First-principles data

r2SCAN+rVV10 run on CF8Sn (Pc) finished: magnetic moment per atom = 0.0 Bohr magnetons per atom